C<sub>6</sub>H<sub>14</sub>Se<sub>5</sub> [C2], P = 3 GPa / DSH / calculated band-gap energy 4.9 eV